When aqueous [Ni(C2H4NO2)3]⁻ (octahedral, triplet, ligand bound by 3 amine N and 3 carboxyl O; ligand, in any protonation state: glycinate) is calculated with ωB97M-V/SMD//B3LYP-D4 with no outer waters, the lowest Wiberg bond order from Ni to the ligand's carboxyl O is 0.16, the highest Wiberg bond order from Ni to the ligand's carboxyl O is 0.17 and the Wiberg bond order from Ni to the ligand's amine N is 0.20.